Simulation summary

- 4H-SiC, complex of a substitutional oxygen impurity at the carbon site and a substitutional sulfur impurity at the carbon site (OC–SC), 4H polytype, charge +1, spin 1/2, on the hexagonal site of C and the hexagonal site of C, about C1 symmetry, nucleus: Si with 3 C at 1.83 to 1.85 Å and 1 S at 2.18 Å, 3.05 Å from the atom with the most spin: HSE06 (remark: probably depends on the cell's size; sensitive to the k-mesh; rough, as it's sensitive to the k-mesh; the isotropic part lacks core polarization) ²⁹Si a_iso -6.96 MHz, b(²⁹Si) (A∥ = a + 2b) -5.15 MHz
- Si, complex of arsenic at a substitutional site and selenium at a substitutional site (AsSi–SeSi), charge 0, spin 1/2, about C3v symmetry, nucleus: Si with 3 Si at 2.33 to 2.34 Å and 1 Se at 2.41 Å, with the most spin, mean of 3 alike: PBEsol on HSE06 geometries (remark: probably depends on the cell's size; the isotropic part lacks core polarization) ²⁹Si a_iso -17.0 MHz, b(²⁹Si) (A∥ = a + 2b) -9.11 MHz